Calculated properties

[PBEsol] Hf3B4 (space group Immm): bulk modulus K = 221 GPa
[r2SCAN] Zn16Ti7SiO32 (space group C2/m), (001) surface: surface energy = 1.18 J/m²
[HSE06] Cd2SnO4 (space group R-3): theoretical VBM–CBM gap = 1.96 eV
[r2SCAN+rVV10] CaAuIn (space group Pnma), (100) surface: surface energy = 1.09 J/m²
[r2SCAN] W2MoMn3B4 (space group Amm2), (013) surface: surface energy = 3.04 J/m²
[RPBE] famatinite-type Cu3AsSe4, (102) surface: RPBE adsorption energy of H = -0.15 eV, energy of adsorption of OOH (GGA-RPBE) = 4.083 eV, energy of adsorption of H minus that of OOH using the Hammer–Hansen–Nørskov revised PBE (RPBE) functional = -4.24 eV
[BEEF-vdW, on RPBE's structures] Ti5NbRh6 (space group Immm), (123) surface: OH adsorption energy (BEEF-vdW) = -1.66 eV, E_ads(Cl) from BEEF-vdW = -2.24 eV, difference in adsorption energies (Cl minus OH) at the BEEF-vdW level = -0.58 eV
[HSE06] MgZn2S3 (space group Cc): theoretical E_g^dir = 3.77 eV
[r2SCAN] zinc-blende GaAs (space group F-43m): calculated density = 5.28 g/cc, energy above the convex hull of competing phases = -454 meV atom⁻¹, cohesive energy per atom = 3.31 eV atom⁻¹; vs lab value: density = 5.31 g/cm³ (cubic, 298 K), cohesive energy = 3.26 eV per atom (printed per chemical bond, four bonds per atom pair)
[r2SCAN+rVV10] Rb2AuSb (space group Cmcm): shear elastic modulus = 7 GPa, modulus of elasticity in tension = 19 GPa
[r2SCAN] SmPt2Cu3 (space group P6/mmm) (remark: 4f moments left out): net spin moment = 0.00 μ_B/atom
[r2SCAN+rVV10] InAsS4 (space group I-4), anion: S: ΔE_hydrolysis (to H2S) = 0.03 eV per H₂O